Computed values

PBE+D4 predicts that a sheet of Bi3Se4 (R-3m) (1 layer) has an average DOS within approximately ±0.2 eV of the Fermi level of 0.328 states/eV per atom. PBEsol predicts that a thin film exposing the (110) face of copper(II) selenide (thickness: approx. 8 Å) has an average DOS within approximately ±0.2 eV of the Fermi level of 0.864 states/eV per atom.